DFT results

With PBE, we obtain for grattarolaite (Fe3PO7) a ΔEf of -1.5 eV per atom.